According to PET-OMat, anharmonic (SCPH), on a structure that the potential relaxed and DFT didn't, orthorhombic Li3NO3U in Fmmm, orthorhombic (temperature: 300) has a lowest static phonon frequency in the supercell at 300 K (SCPH, machine-learned potential) of 37 cm^-1, a static-limit frequency of the lowest-lying mode that doubles the unit cell, from SCPH at 300 K with a machine-learned force field of 37 cm^-1, a σ^A (300 K, SCPH, MLIP, incl. zero-point motion) of 0.25, a MLIP-based SCPH lattice vibrational free energy at 300 K of 37.6 meV/atom, a dynamical stabilization temperature (SCPH, machine-learned potential) of 0.0 K and an anharmonicity score at 300 K for classical nuclei from SCPH with an ML potential of 0.24.

At the PET-MAD, anharmonic (SCPH), on a structure that the potential relaxed and DFT didn't level, monoclinic Bi2O7Ti2 in P2_1, monoclinic (temperature: 300) shows a lowest static phonon frequency in the supercell at 300 K (SCPH, machine-learned potential) of 32 cm^-1, a static-limit frequency of the lowest-lying mode that doubles the unit cell, from SCPH at 300 K with a machine-learned force field of 33 cm^-1, a static frequency of the lowest Γ-point optical phonon, if polar, at 300 K from SCPH with a machine-learned potential of 32 cm^-1, a σ^A (300 K, SCPH, MLIP, incl. zero-point motion) of 0.29, a MLIP-based SCPH lattice vibrational free energy at 300 K of 25.6 meV/atom and a dynamical stabilization temperature (SCPH, machine-learned potential) of 0.0 K.

At the PET-OMAD, anharmonic (SCPH), on a structure that the potential relaxed and DFT didn't level, rhombohedral IrKSe2 in R-3m, rhombohedral (temperature: 300) shows a lowest static phonon frequency in the supercell at 300 K (SCPH, machine-learned potential) of 30 cm^-1, a static-limit frequency of the lowest-lying mode that doubles the unit cell, from SCPH at 300 K with a machine-learned force field of 30 cm^-1, a static frequency of the lowest Γ-point optical phonon, if polar, at 300 K from SCPH with a machine-learned potential of 95 cm^-1, a σ^A (300 K, SCPH, MLIP, incl. zero-point motion) of 0.20, a MLIP-based SCPH lattice vibrational free energy at 300 K of -27.9 meV/atom and a dynamical stabilization temperature (SCPH, machine-learned potential) of 0.0 K.